First-principles data

1. In₃NAsSb (P3m1), Si_As center, 1 of 4 replaced: GGA-PBE substitution energy 1.22 eV
2. HfNI (R3̄m), Y_Hf center, 1 of 8 replaced: r2SCAN+D3(BJ) substitution energy 0.46 eV
3. 2H-SiGe, In_Si center, 1 of 18 replaced: GGA-PBEsol substitution energy 0.73 eV
4. ScCuSTe (Pmm2), Ti substituting for Sc, 1 in 8: r²SCAN substitution energy 1.47 eV
5. cubic ZnTe, Sb_Te center, 1 of 16 replaced: AM05 (remark: doubtful: it includes the strain energy of another functional's geometry) substitution energy 1.55 eV
6. 3R-MoSe₂, P_Se center (site 1 of 2), -0.75% biaxial strain in the (0001) plane, 1/24 doping: GGA-PBE (remark: doubtful: it includes the strain energy of another functional's geometry) substitution energy 1.38 eV
7. Nb2W2MoS10, Sb substituting for S (site 4 of 5) in a sheet, 1 in 20: MACE-MPA-0 (machine-learned potential) substitution energy 2.01 eV
8. zincblende GaN, Pb_Ga center, 1 of 16 replaced: RPBE+D3 (remark: doubtful: it includes the strain energy of another functional's geometry) substitution energy 3.64 eV
9. TaMoS₄ (P6̄m2), P_S center (next to 3 Mo), 1 of 16 replaced: MACE-MPA-0 (machine-learned potential) (remark: doubtful: it includes the strain energy of another functional's geometry) substitution energy 1.29 eV
10. Al₂Cu (P3̄m1), Li_Cu center, +2% equibiaxial strain in (0001) ∥ cubic {111}, replacing 1 in every 9: GGA-PBE (remark: doubtful: it includes the strain energy of another functional's geometry) substitution energy 0.13 eV
11. BaThBr₆ (Pmma), Sc_Th center, 1 of 4 replaced: rVV10 substitution energy 3.37 eV
12. SnGe2O6 (C2/c), Bi substituting for Sn, 1 in 4: PBE+D3(BJ) (remark: doubtful: it includes the strain energy of another functional's geometry) substitution energy 2.36 eV
13. MoSeTe (P6̄m2), vanadium atom occupying a Mo lattice site (next to 6 Se), 1 of 8 replaced: PET-OMAD-S (machine-learned potential) (remark: doubtful: it includes the strain energy of another functional's geometry) substitution energy -0.42 eV
14. Sc₂InAl₃N₆ (P31m), O_N center (next to 3 Al and 1 In), 1 of 18 replaced: GGA-PBE (remark: doubtful: it includes the strain energy of another functional's geometry) substitution energy -1.27 eV
15. Si₃C₂Ge (I4̄m2), P_C center, 1 of 10 replaced: r²SCAN (remark: doubtful: it includes the strain energy of another functional's geometry) substitution energy 0.57 eV
16. Sn₃GeO₈ (Cmmm), In_Sn center (site 2 of 2), 1 of 6 replaced: LDA (remark: doubtful: it includes the strain energy of another functional's geometry) substitution energy 2.01 eV
17. Ta (Im3̄m), In_Ta center, 1 of 32 replaced: r²SCAN (remark: doubtful: it includes the strain energy of another functional's geometry) substitution energy 0.23 eV
18. orthorhombic Ca₂Sn, Sr_Ca center (4-fold site), 1 of 16 replaced: SCAN (remark: doubtful: it includes the strain energy of another functional's geometry) substitution energy 0.21 eV
19. columbite TiO₂, Pd_Ti center, 1 of 8 replaced: GGA-PBEsol substitution energy 8.38 eV
20. SnSi₅C₆ (R3), Bi_Sn center, 1 of 4 replaced: PET-OMat-S+D3(BJ) (machine-learned potential) substitution energy 2.27 eV
21. B27 TiSi, Al_Si center, 1 of 16 replaced: RPBE (remark: doubtful: it includes the strain energy of another functional's geometry) substitution energy 0.80 eV
22. WMoCuAl₅ (P4/mmm), Pt_Cu center, 1 of 4 replaced: GGA-PBE substitution energy -0.07 eV
23. InGa₂Al₃P₆ (Cm), Si_Ga center, 1 of 6 replaced: PET-OMat-S (machine-learned potential) substitution energy 0.61 eV
24. bcc Fe (Im-3m), Ti substituting for Fe, 1 in 32: GGA-PBE (remark: doubtful) substitution energy -0.75 eV
25. Bi2Sb2Se3Te3 (Cm), Sn substituting for Bi (next to 6 Se), 1 in 6: PBE+D3(BJ) substitution energy 0.11 eV
26. WMoO6 (P4cc), Nb substituting for Mo, 1 in 4: GGA-PBEsol (remark: doubtful: the cells may differ in a second way, such as a distortion that only some of them made, so their differences needn't come from the stated change) substitution energy -0.57 eV
27. Ti₇WC₄ (R3m), Cl_C center (next to 6 Ti), 1 of 8 replaced: r²SCAN substitution energy 2.06 eV
28. HfNbGa₄ (Pmmm), Ta_Nb center, 1 of 6 replaced: PET-OMat-S (machine-learned potential) substitution energy 0.41 eV
29. Ti₄CN (I4̄m2), O_N center, 1 of 5 replaced: AM05 (remark: doubtful: it includes the strain energy of another functional's geometry) substitution energy -1.47 eV
30. Pt₅InSi (P4/mmm), Sb_Si center, 1 of 4 replaced: PET-OMat-S (machine-learned potential) substitution energy 1.77 eV
31. Ti₄Si₃Ge (Fmmm), Ga_Ge center, 1 of 4 replaced: PET-OMat-S (machine-learned potential) substitution energy 0.05 eV
32. TiTaSi2 (Immm), As substituting for Si, under +1% of biaxial strain in the (010) plane (on the ordered crystal's own axes), 1 in 16: GGA-PBEsol (remark: doubtful: it includes the strain energy of another functional's geometry) substitution energy 0.24 eV